{"compound": "orthorhombic HfO2", "space_group": "No. 29", "system": "carbon-lanthanum pair (CO–LaHf), charge 0, spin 1/2, on the O site with 4 Hf at a mean 2.18 Å, about C1 symmetry, nucleus: Hf with 6 O at 2.05 to 2.17 Å and 1 C at 2.57 Å, 2.57 Å from the atom with the most spin", "method": "HSE06", "remark": "the electron may be partly the host's own", "net spin on the atom (in its Voronoi cell) [electrons]": 0.067, "net s spin on the atom (in its PAW sphere) [electrons]": 0.002, "net p spin on the atom (in its PAW sphere) [electrons]": 0.004, "net d spin on the atom (in its PAW sphere) [electrons]": 0.044}